PET-OMat-S (machine-learned potential) gives MoP$_{2}$ (space group Cmc2$_{1}$, No. 36) (-0.5% uniaxial deformation along [100]) a volume per atom of 14.7 Å3/atom.

r2SCAN meta-GGA gives Sn$_{2}$AgCsO$_{3}$ (space group C2, No. 5) a volume per atom of 23.2 Å3/atom.

r2SCAN+D3(BJ) gives ordered PtS$_{0.5}$Se$_{1.5}$ (space group Cm, No. 8) (external pressure of 2 GPa) a volume per atom of 19.3 Å3/atom.

DFT (PBEsol) predicts that Ru$_{2}$Y$_{2}$GeSi (space group P4mm, No. 99) (external pressure of 4 GPa) has a volume per atom of 18.4 Å3/atom.

r2SCAN meta-GGA gives LaNaTe$_{2}$ (space group R3m, No. 160) a volume per atom of 35.9 Å3/atom.

DFT (PBEsol) gives ordered CdS$_{0.25}$Se$_{0.75}$ (space group R3m, No. 160) a volume per atom of 27.2 Å3/atom.

r2SCAN meta-GGA predicts that AlZnV$_{4}$C$_{2}$ (space group P$\bar{6}$m2, No. 187) has a volume per atom of 11.8 Å3/atom.

r2SCAN meta-GGA gives La$_{2}$BaSe$_{3}$ (space group P$\bar{3}$m1, No. 164) a volume per atom of 30.7 Å3/atom.

SOGGA11 gives Ga$_{2}$CuLaAg (space group I$\bar{4}$m2, No. 119) a volume per atom of 20.8 Å3/atom.

DFT (PBEsol) predicts that Cd$_{2}$AuNi (space group R3m, No. 160) has a volume per atom of 16.8 Å3/atom.

vdW-DF-C09 gives ordered SrS$_{0.5}$Te$_{0.5}$ (space group P4/mmm, No. 123) a volume per atom of 31.6 Å3/atom.

Hartree-Fock predicts that ThTeF$_{2}$ (space group Pmmn, No. 59) has a volume per atom of 20.6 Å3/atom.